DFT results

m-hafnium(IV) oxide, lutetium on the hafnium site next to sulfur on the oxygen site by HSE06 hybrid DFT (remark: Lu_Hf–S_O(+7) may not be converged; S_O(+8) may not be converged; a level of Lu_Hf–S_O may be missing) => binding energy Eb for Fermi level at the host's own trapped hole's level (isolated defects minus complex) 1.38 eV
m-zirconium(IV) oxide, nitrogen on the oxygen site next to yttrium on the zirconium site by PBE0 => binding energy Eb for N_O (q = +5) + Y_Zr (q = -1) -> (N_O–Y_Zr) (q = +4) (isolated defects minus complex) 1.10 eV, binding energy Eb for N_O (q = +4) + Y_Zr (q = -1) -> (N_O–Y_Zr) (q = +3) (isolated defects minus complex) 1.01 eV, binding energy Eb for N_O (q = +2) + Y_Zr (q = -1) -> (N_O–Y_Zr) (q = +1) (isolated defects minus complex) 0.58 eV, binding energy Eb for N_O (q = -1) + Y_Zr (q = -1) -> (N_O–Y_Zr) (q = -2) (isolated defects minus complex) -0.34 eV
alpha-aluminum(III) oxide (R-3c), zinc on the aluminum site next to zirconium on the aluminum site by HSE06 hybrid DFT (remark: Zn_Al–Zr_Al(-3) has rearranged away from the named sites; some electrons of Zn_Al–Zr_Al(-3) may be the host's own) => binding energy Eb for Zn_Al (q = -1) + Zr_Al (q = -1) + e⁻ -> (Zn_Al–Zr_Al) (q = -3) (isolated defects minus complex) -0.06 eV